Computed values

- NiAs-type scandium monotelluride (space group P6₃/mmc, No. 194): DFT-LDA (remark: doubtful) mean Fermi velocity 3.174 10⁵ m/s
- AuInAg₂ (space group P4mm, No. 99): r2SCAN meta-GGA (remark: doubtful) mean Fermi velocity 11.16 10⁵ m/s
- TiCuAl₂ (space group R3m, No. 160): OFR2 (remark: doubtful) mean Fermi velocity 3.778 10⁵ m/s
- ordered Ti₀.₅Zr₀.₅ (space group Pmma, No. 51): HSE06 hybrid DFT (remark: doubtful) mean Fermi velocity 3.943 10⁵ m/s
- AuAg (space group Pmmn): HSE06 hybrid DFT (remark: doubtful) mean Fermi velocity 13.62 10⁵ m/s
- MgScPdSn (space group F-43m): HSE06 hybrid DFT (remark: doubtful) mean Fermi velocity 6.283 10⁵ m/s
- BaLa (space group P-6m2): HSEsol (remark: doubtful) mean Fermi velocity 2.473 10⁵ m/s
- RhIn (space group P6₃/mmc, No. 194), fixed PdIn cell: r2SCAN meta-GGA (remark: doubtful) mean Fermi velocity 2.395 10⁵ m/s
- RuCuAl₂ (space group R3m, No. 160), fixed AgCuAl₂ cell: optB86b-vdW (remark: doubtful) mean Fermi velocity 4.672 10⁵ m/s
- PdNiAuIn (space group Pmmm, No. 47): AM05 (remark: doubtful) mean Fermi velocity 4.030 10⁵ m/s
- CuSi (space group Immm, No. 71), P = 10 GPa: AM05 (remark: doubtful) mean Fermi velocity 8.194 10⁵ m/s
- ordered Cd₀.₅Zn₀.₅Rh (space group Fm-3m, No. 225): DFT-LDA (remark: doubtful) mean Fermi velocity 4.282 10⁵ m/s